First-principles data

zinc-blende CdTe (F-43m), V(Cd)-Cl(Te), charge -1, atom: Cd with 1 Cl at 2.74 Å and 3 Te at 2.82 Å, 2.7 Å from the defect by PBEsol ΔSCF on r²SCAN geometries (remark: such values missed their lab check, which had only other elements) → core-level Cd 3d binding-energy shift (relative to the perfect crystal) 0.04 eV